Computed values

With r2SCAN+rVV10, we obtain for AlMe3 adsorbed on bare hexagonal La2O3(0001) (coverage 0.83 per nm², intact) (remark: not checked against measurements; counts from the monomer, though the vapour can be largely dimers) an adsorbate binding energy E_b (more negative = stronger binding) of -2.55 eV.
Calculations on a single Ru adatom on W(110) with Zn in a quarter of its top layer with r2SCAN+rVV10 (remark: the added element's arrangement is assumed) yield a d_min(adatom–W) at the saddle point of the lowest-energy hopping path of 2.25 Å, an adatom height at the transition state of the easiest hop, relative to the clean surface's outermost atom of 1.52 Å, a Bader charge in the transition state (TS) of the easiest hop of -0.45 e and an absolute Hirshfeld spin moment of the adatom at the saddle point of the easiest hop of 0.81 μB.
With r2SCAN, we obtain for interstitial H in non-crystalline Ga2O3 (Fermi level at the conduction band minimum, against ½H2) (remark: a learned potential made the glass; the activation energy is too high, to judge by measurements) a σ(E_f,min + E_m,LR) over samples, q = +1 of 0.08 eV.
With r2SCAN + Boltzmann transport with a constant mean free path, we obtain for CrB-type HfNi (r2SCAN structure, axes a < c < b) (remark: not checked against measurements) an orbital contribution to the transverse MR ratio (3-axis avg., B·λ = 100 T·nm) of 0.96 %, an orbital contribution to the transverse MR ratio (3-axis avg., B·λ = 1000 T·nm) of 34 %, a longitudinal orbital magnetoresistance Δρ/ρ at Bℓ = 100 T nm, averaged over three axes of 0.54 % and a longitudinal orbital magnetoresistance Δρ/ρ at Bℓ = 1000 T nm, averaged over three axes of 17 %.
Calculations on the reaction Hf(NMe2)4 → Hf(NMe2)3* + NMe2* (Hf(NMe2)4 = tetrakis(dimethylamido)hafnium) at a full inhibitor layer of butanethiol (bound by BuSH → C4H9S* + ½ H2; 5.7 per nm²) on clean ruthenium (0001) surface (1.57 nm² cell, gas at 10 Pa) with transition-state theory on rev-vdW-DF2//r2SCAN+rVV10 (remark: not checked against measurements; a surface atom is drawn up, over an unknown barrier; from a constrained structure, not a true saddle; with estimated vibrations) yield a lg(k/s⁻¹) for the reaction starting from the adsorbed state, 250 °C of -61.3.
With RPBE//rev-vdW-DF2, we obtain for the reaction Sc(Me-amd)Cp2(g) + 4 [Al(CH3)2Cl]2(g) → Al3Sc(s) + AlCp(g) + 4 Al(CH3)Cl2(g) + 17/5 CpH(g) + CH3NCCH2(g) + HCN(g) + 59/5 H2(g) (Me-amd: N,N'-dimethylacetamidinate) (remark: this method missed its lab check, putting depositions too far uphill) a ΔE_elec of reaction of 17.11 eV, a Gibbs reaction energy at 200 °C, all gases at 1 bar each of 4.57 eV, a Gibbs reaction energy at 300 °C, all gases at 1 bar each of 2.46 eV and a Gibbs reaction energy at 400 °C, all gases at 1 bar each of 0.36 eV.
Calculations on a pair made of O at an interstitial site and a B substitutional in silicon (charge -1, C1 but nearly Cs symmetry, local vibrational mode: the 3rd highest of 5) with HSE06 at r2SCAN's lattice yield a harmonic wavenumber for a supercell of 64 lattice sites with single-k-point sampling of 655 cm-1.
Calculations on F atom adsorbed on bare RuAl(110) (coverage 1.00 per nm²) with r2SCAN+rVV10 yield a Bader net charge on the adsorbed molecule or its fragments of -0.86 e, a work function change upon adsorption of 0.14 eV and an unsigned net spin moment of the adsorbate by Hirshfeld population analysis of 0.00 μB.
With r2SCAN, we obtain for wurtzite AlN with Zn on 2.08% of the cation sites and O on 2.08% of the anion sites (stress-free, one quasi-random Al47ZnN47O cell) a c-axis longitudinal acoustic velocity with piezoelectric stiffening of 11.05 km/s.
With PBEsol (partly with r2SCAN force constants) + T-matrix and Boltzmann transport, we obtain for B on As's site in zinc-blende AlAs (F-43m) (charge -2, no free-carrier scattering, 1e20 defects/cm³) (remark: the same calculation in r2SCAN missed its lab check on dopants that give free carriers; the defect's scattering is probably a little low) an average defect scattering rate of 0.5 THz phonons from the force-constant difference alone of 0.0061 ns⁻¹, an average defect scattering rate of 1 THz phonons from the force-constant difference alone of 0.13 ns⁻¹, an average defect scattering rate of 1.5 THz phonons from the force-constant difference alone of 0.62 ns⁻¹, an average defect scattering rate of 2 THz phonons from the force-constant difference alone of 3.1 ns⁻¹, an average defect scattering rate of 3 THz phonons from the force-constant difference alone of 39 ns⁻¹ and an average defect scattering rate of 4 THz phonons from the force-constant difference alone of 33 ns⁻¹.
Calculations on the gas-phase reaction Sb(SH)3 → Sb(SH)2 + SH with a collision-limit estimate on ωB97M(2)//PBE0-D3(BJ) (remark: not checked against measurements) yield a maximum possible log10 k∞ at 200 °C, k∞ in s⁻¹ of -10.2, a maximum possible log10 k∞ at 300 °C, k∞ in s⁻¹ of -5.3 and a maximum possible log10 k∞ at 400 °C, k∞ in s⁻¹ of -2.0.
With HSE06, we obtain for an H-occupied O vacancy in amorphous Ga-Zn oxide with Ga:Zn = 5:1 (mean over sites) (remark: a learned potential made the glass; not checked against measurements; the RPA puts such levels lower in energy) a (+1/−1) charge transition level below the CBM of -0.09 eV and a depth of the ε(+1/-1) transition level below the CBM, after any downhill hop at each charge of -0.18 eV.
With r2SCAN ΔSCF, we obtain for an O atom (of a hydroxyl; neighbours Ga at 1.95 Å (which has 4 O), In at 2.31 Å (5 O), In at 2.37 Å (5 O); H at 0.983 Å; 0.98 Å from the defect) at interstitial H (charge +1; as a hydroxyl; nearest metals Ga at 2.4 Å, Ga at 2.6 Å, In at 2.7 Å, In at 2.8 Å and In at 2.8 Å) in a-InGaZnO4 (remark: a learned potential made the glass; without the cell's charged background, about 0.2 eV higher per unit of positive charge) an O 1s BE shift vs. mean O BE of the defect-free film of 1.93 eV.
With LDA, we obtain for Hf0.5Zr0.5O2:La,Ta (12.5 and 12.5 cat%, respectively) in the monoclinic P21/c phase (stress-free, one quasi-random Hf12Zr12La4Ta4O64 cell) (remark: not checked against measurements) a calculated bandgap energy (counting any defect levels) of 3.19 eV.
With transition-state theory on optB88-vdW//r2SCAN+rVV10, we obtain for the reaction Ru(chd)(CO)3 → C9H7O3Ru* + H* (by C-H scission, on the surface's metal atoms; Ru(chd)(CO)3 = tricarbonyl(1,3-cyclohexadiene)ruthenium) at a full inhibitor layer of acetic acid (bound by AcOH → C2H3O2* + ½ H2; 5.6 per nm²) on clean (100)-oriented TiN surface (1.78 nm² cell, gas at 10 Pa) (remark: not checked against measurements; from a constrained structure, not a true saddle; its electronic state is in doubt; with estimated vibrations) a lg(k/s⁻¹) for the reaction starting from the adsorbed state, 250 °C of -24.2.
With HSE06, we obtain for Si at an interstitial site in cuprite cuprous oxide (remark: a lower state may be missing; a charge may not be stable; a further charge may be stable; this method missed its lab check) a max. stable charge state q of 2 e.
Calculations on the Al vacancy on Al/Nb-terminated D022 Al3Nb(112) (ideal cut) with PBEsol (remark: the same calculation in r2SCAN missed its lab check on pure metals' adatoms; its lowest form is Nb vacancy plus Nb on Al's site) yield an energy barrier to migration parallel to [11-1] of 1.65 eV, a sum of formation and migration energies for diffusion along [11-1], stoichiometric composition at 300 °C of 3.11 eV, an E_m along [11-1] (from the lowest metastable state on the path) of 1.14 eV, a migration energy E_m for motion across [11-1] of 1.29 eV, a diffusion activation energy normal to [11-1], including the defect formation energy, for the stoichiometric crystal at 300 °C of 2.75 eV and an energy barrier for migration transverse to [11-1] from the lowest metastable minimum on the path of 0.77 eV.
Calculations on a single Cl atom adsorbed on graphene with transition-state theory on PBEsol with r2SCAN+rVV10's prefactor (remark: the same calculation in r2SCAN+rVV10 missed its lab check on barriers; only a scale, as the barrier is under 3 kT) yield an adatom hop rate per path along the easy diffusion direction at 25 °C of 4.8e+11 s⁻¹, an adatom hop rate per path along the easy diffusion direction at 100 °C of 5.3e+11 s⁻¹, an adatom hop rate per path along the easy diffusion direction at 250 °C of 5.9e+11 s⁻¹ and an adatom hop rate per path along the easy diffusion direction at 400 °C of 6.3e+11 s⁻¹.
With B2GP-PLYP-D3(BJ)//ωB97X-D3(BJ), we obtain for O atom elimination from AsOCl2 upon gas-phase electron capture to leave the AsCl2⁻ anion (remark: not checked against measurements; a ground state's spin is unsure) a thermochemical reaction threshold ΔE(0 K) of 1.42 eV.
With r2SCAN+rVV10, we obtain for the reaction O-H* + Ru(EtCp)2 → O-Ru(EtCp)* + EtCpH (first ligand exchange) on hydroxylated α-Al2O3(0001) with 15.3 bridging OH/nm² (1.37 nm² cell) (remark: this method missed its lab check on barriers) an energy barrier measured from the adsorbed state of 3.65 eV, an apparent activation energy (TS relative to the separated reactants) of 2.59 eV and a reverse barrier from the adsorbed products of 0.53 eV.
Calculations on a regular Al-O bond near the interface of Al2O3 on Al0.25Ga0.75N(0001) (1.6 Å into the amorphous Al2O3 from interface 1, the Ga face, (0001), of Al0.25Ga0.75N against Al2O3, total charge 0, reaction: among the atoms of Al-O + HF, a step that breaks O-Al, Al-F, O-H and Al-F and forms O-H, O-Al, Al-F and Al-F) with r2SCAN + transition-state theory with a kT/h prefactor (remark: one path at one site in one model; a more direct path may be much lower; not checked against measurements) yield a log10 k_f (k_f in s⁻¹, ZPE-corrected) at 125 °C of -17.8, a log10 k_f (k_f in s⁻¹, ZPE-corrected) at 400 °C of -5.0, a log10(k_rev/s⁻¹) with zero-point energy correction at 125 °C of 9.5 and a log10(k_rev/s⁻¹) with zero-point energy correction at 400 °C of 11.1.
With HSE06, we obtain for substitutional F at the O site in a-InGaZnO with In:Ga:Zn = 1:3:2 (at an O site originally bonded to Ga at 1.82 Å, Ga at 1.83 Å, Zn at 1.99 Å, Fermi level at the conduction band minimum, against ½F2 and ½O2) (remark: a learned potential made the glass; not checked against measurements; one site in one model; the ion has left its site, so it's more like an interstitial near a neutral vacancy) a formation energy in charge state -1 of 0.54 eV.
With r2SCAN+rVV10, we obtain for the reaction Hf(NMe2)3* → Hf(NMe2)2* + NMe2* (further dissociation; following Hf(NMe2)4 → Hf(NMe2)3* + NMe2*; the grafted Hf is bonded to three O of the surface) on bare HfO2(-111) slab of the monoclinic polymorph (1.31 nm² cell) a ZPE correction to the barrier of -0.02 eV and a change in the calculated reaction energy on including ZPE of -0.02 eV.
Calculations on the band of the bend of OH bonded to Si (the lower in wavenumber of 2 such; one mode per cell) at the reacting site before the step O-H* + O-Hf(NEtMe)3* → (O)2Hf(NEtMe)2* + HNEtMe (earlier: Hf(NEtMe)4 binds at O-H and loses NEtMe as HNEtMe) on amorphous SiO2 with 4.1 OH per nm² (1.5 nm² cell) with PBEsol (remark: not checked against measurements; one small patch, and a learned potential made the glass; rough, from few k-points) yield an integrated IR absorption intensity per cell, summed over both in-plane polarisations of 480 km/mol.
Calculations on the Ti adatom on Si-terminated C54 TiSi2(111) (ideal cut, with a the shortest axis and c the longest) with r2SCAN (remark: not checked against measurements; uses lower magnetic states in which it wasn't relaxed; another, rearranged cut of this plane is lower) yield an E_form^eff (T = 300 °C, vs. bulk crystal at exact stoichiometry) of 1.16 eV.
With ωB97X-D3(BJ) (ωB97X-V for some structures), we obtain for the gas-phase reaction MoO2Br2 + Si(NH2)4 → MoO(OSi(NH2)3)(NH2)Br2 (second reactant: a molecular model of an amino group; surface modeled: silicon nitride) (remark: another of the model's groups binds in the highest saddle, which may lie too low) a ΔS‡ (298 K, 1 bar, singlet path, vs. separated reactants) of -200.6 J/(mol K) and a ΔZPVE from the separated reactants to the singlet TS of 10.4 kJ mol⁻¹.
Calculations on the decomposition Al(CH3)2Cl2* → Al(CH3)2Cl* + Cl* over Al-terminated γ-TiAl(110) with harmonic transition-state theory on r2SCAN+rVV10//rev-vdW-DF2 (remark: the same calculation in rev-vdW-DF2 missed its lab check on barriers; no saddle was found on the path; the slab's lower magnetic state isn't used) yield a log₁₀ of the forward rate constant k_f (s⁻¹) at 200 °C of 7.8, a log₁₀ of the forward rate constant k_f (s⁻¹) at 300 °C of 8.5, a log₁₀ of the forward rate constant k_f (s⁻¹) at 400 °C of 9.0 and a log10 k_b (s⁻¹ per site, unit coverages) at 300 °C of 8.1.
Calculations on the initial uptake of AsH3 with no inhibitor on Si0.5Ge0.5(100)-(2×1), with one Cl on each dimer atom versus amorphous SiO2 with 4.1 OH per nm² (precursor at 10 Pa) with transition-state theory on rev-vdW-DF2//r2SCAN+rVV10 (no better than guessing on published processes) (remark: this method missed its lab check on sticking probabilities; first steps on ideal surfaces, not a film's selectivity; one patch of a glass that a learned potential made; the limits are for a further step that takes 1 s or no time; the slab has a lower form; this approach missed its lab check on selectivity) yield a common logarithm of the uptake rate on Cl-terminated SiGe normalized to that on SiO2 (lower limit, 400 °C) of 6.5, a common logarithm of the uptake rate on Cl-terminated SiGe normalized to that on SiO2 (lower limit, 500 °C) of 5.6, a common logarithm of the uptake rate on Cl-terminated SiGe normalized to that on SiO2 (lower limit, 600 °C) of 4.9, an upper limit of log10 uptake-rate selectivity for Cl-terminated SiGe over SiO2 at 400 °C of 9.2, an upper limit of log10 uptake-rate selectivity for Cl-terminated SiGe over SiO2 at 500 °C of 8.0 and an upper limit of log10 uptake-rate selectivity for Cl-terminated SiGe over SiO2 at 600 °C of 7.0.
Calculations on Cu1 Ge1 Ti1 (Pnma) (r2SCAN structure, axes b < a < c) with LAK + Boltzmann transport with a constant mean free path (remark: the same calculation in r2SCAN missed its lab check) yield a n_H(295 K) from the magnitude of the mean Hall coefficient of 2.58 ×10²² cm⁻³ and a carrier Hall mobility normalised to a mean free path of 1 nm at 295 K of 1.24 cm²/Vs.
Calculations on the removal of one surface atom as GaF3(g) on slab of GaN(0001) passivated with OH on ¾ of its uppermost Ga atoms and H2O on the remaining ¼, at an added HF coverage of 3.8 per nm² (1.05 nm² cell) with r2SCAN+rVV10 (remark: not checked against measurements; a rebuilt layer, which a real surface needn't reach; an upper bound; the polar slab has an unscreened field; the starting surface has a lower form) yield an E_rem, lowest value among the sites found, any ligands sourced from the surface of 3.19 eV.
Calculations on W diffusion by exchange with a vacancy in nickel monoaluminide (Pm-3m) (on Ni's site, paired with a vacancy of Ni) with r2SCAN (remark: this method missed its lab check; an upper bound) yield a diffusion activation energy at constant vacancy concentration of 2.68 eV.
With rev-vdW-DF2, we obtain for Mo(C6H6)* dissociation into Mo* and C6H6* on O-precovered Mo(110) (10.7 O/nm²) (1.12 nm² cell) (remark: this method missed its lab check on clean surfaces' barriers; the layer rearranges into a higher form than its reference, and a lower one may exist; the layer has a lower arrangement that the search missed; only an estimate, as no saddle converged) an activation energy of the reverse reaction from the separately adsorbed products of 1.36 eV.